Simulation summary

When Cd2Fe3O8 (C2) is calculated with r2SCAN, the crystallographic density D_x is 5.82 g/cc, the formation energy with respect to competing phases is 8 meV atom⁻¹ and the cohesive energy of the solid is 4.36 eV/atom.

We ran r2SCAN on Hf2Ti3SiAs2 (Cmcm, orthorhombic) and found that its formation enthalpy is -0.9 eV/atom.